DFT results

Within r²SCAN molecular dynamics, the recoil ejection of H from the surface of Si(110), with one H on each top Si atom, then modified (added H: 4.8 per nm²) (kick along the outward normal to the H atom, which has 1 H-Si bond to the surface and is outermost, 1.25 nm² cell at 0 K, one trajectory after a recoil of 4.049 eV) is found to have a restoring force F acting on the recoiling H atom at 2.03 fs of 3.04 eV/Å, a restoring force F acting on the recoiling H atom at 4.65 fs of 2.61 eV/Å, a restoring force F acting on the recoiling H atom at 8.5 fs of 0.92 eV/Å and a restoring force F acting on the recoiling H atom at 13.92 fs of 0.40 eV/Å. The band of the C-C stretch of CH bonded to two C and Hf (mixed with the bend of CH bonded to two C and Hf; the higher in wavenumber of 2 such; 4 modes per cell) at the reacting site before the step O-Hf(C5H5)2Cl* + H2O → O-Hf(C5H5)2(OH)* + HCl (earlier: HfCp2Cl2 binds at O-H and loses Cl as HCl) on α-cristobalite SiO2(101) with 4.9 single silanols per nm² (1.6 nm² cell) was studied in PBEsol (remark: not checked against measurements; rough, from few k-points), where its sum of the two in-plane components of the infrared intensity per cell equals 4.3 km/mol.